α-cristobalite SiO2(101) with 4.9 Q³ silanols per nm², reaction O-[C3H9Si]* + Ru(EtCp)2 → O-Ru(EtCp)* + [C3H9Si]EtCp (Ru(EtCp)2 = bis(ethylcyclopentadienyl)ruthenium) at a full inhibitor layer of (dimethylamino)trimethylsilane (bound by SiMe3(NMe2) + H* → SiC3H9* + C2H7N; 2.5 per nm²), less one molecule per cell,, lateral cell area 1.63 nm², under 10 Pa of gas by transition-state theory on HSE06-D3(BJ)//r2SCAN+rVV10 (remark: not checked against measurements; a higher saddle may lie on the way; from a constrained structure, not a true saddle; the separated products may be too high; with estimated vibrations) => log10 of the net rate per site in s⁻¹, ignoring competing reactions (150 °C) -40.3, log10 of the net rate per site in s⁻¹, ignoring competing reactions (250 °C) -33.2, log10 of the net rate per site in s⁻¹, ignoring competing reactions (350 °C) -28.4
bare Ru(0001), reaction [S]* + HfCl4 → Cl* + [S]HfCl3* at a full inhibitor layer of benzenethiol (bound by PhSH → C6H5* + S* + ½ H2; 1.9 per nm²), 1.57 nm² cell, gas at 10 Pa by transition-state theory on rev-vdW-DF2//r2SCAN+rVV10 (remark: not checked against measurements; an unconfirmed saddle; the product can fall back, so it assumes a further step that takes 1 s; the separated products may be too high; with estimated vibrations) => log10 of the net rate per site in s⁻¹, ignoring competing reactions (150 °C) -13.8, log10 of the net rate per site in s⁻¹, ignoring competing reactions (250 °C) -13.7, log10 of the net rate per site in s⁻¹, ignoring competing reactions (350 °C) -13.6
NH2/NH-terminated amorphous Si3N4 (4.3 NH2/nm², 4.3 NH/nm²), reaction N-H* + RuCpEt(CO)2 → N-RuEt(CO)2* + CpH (RuCpEt(CO)2 = dicarbonyl(cyclopentadienyl)(ethyl)ruthenium), lateral cell area 1.16 nm², under 10 Pa of gas by transition-state theory on rev-vdW-DF2//r2SCAN+rVV10 (remark: this method missed its lab check on sticking probabilities; a higher saddle may lie on the way; its edge-sharing tetrahedra may be unusually reactive; one patch of a glass that a learned potential made; the slab has a lower form) => log10 of the net rate per site in s⁻¹, ignoring competing reactions (150 °C) -11.6, log10 of the net rate per site in s⁻¹, ignoring competing reactions (250 °C) -9.8, log10 of the net rate per site in s⁻¹, ignoring competing reactions (350 °C) -8.4, log10 of the net rate per site in s⁻¹, ignoring competing reactions (450 °C) -7.5
pristine W(110), reaction C4H12NSi* + H2 → C4H13NSi + H* at a full inhibitor layer of bis(dimethylamino)dimethylsilane (bound by SiMe2(NMe2)2 → SiC4H12N* + C2H6N*; 1.3 per nm²), lateral cell area 1.48 nm², under 10 Pa of gas by transition-state theory on r2SCAN+rVV10 (remark: this method missed its lab check on layers' densities and losses; the adsorbed product is no minimum; the loss may only thin the layer; the products lie above the transition state; the saddle covers only an earlier part of the step; the saddle may be that of another motion) => log10 of the net rate per site in s⁻¹, ignoring competing reactions (150 °C) -13.3, log10 of the net rate per site in s⁻¹, ignoring competing reactions (250 °C) -6.9, log10 of the net rate per site in s⁻¹, ignoring competing reactions (350 °C) -2.9, log10 of the net rate per site in s⁻¹, ignoring competing reactions (450 °C) -1.1
a-HfO2 slab with 6.7 surface OH per nm², reaction O-[C3H9Si]* + Hf(MeCp)2Me(OMe) → O-Hf(MeCp)2(OMe)* + [C3H9Si]Me (Hf(MeCp)2Me(OMe) = methoxo(methyl)bis(methylcyclopentadienyl)hafnium) at a full inhibitor layer of (dimethylamino)trimethylsilane (bound by SiMe3(NMe2) + H* → SiC3H9* + C2H7N; 2.5 per nm²), lateral cell area 1.19 nm², under 10 Pa of gas by transition-state theory on ωB97M-V//r2SCAN+rVV10 (remark: not checked against measurements; a higher saddle may lie on the way; a spectator ligand has slipped on or left its metal; an unconfirmed saddle; one patch of a glass that a learned potential made; with estimated vibrations) => log10 of the net rate per site in s⁻¹, ignoring competing reactions (150 °C) -37.7, log10 of the net rate per site in s⁻¹, ignoring competing reactions (250 °C) -31.2, log10 of the net rate per site in s⁻¹, ignoring competing reactions (350 °C) -26.9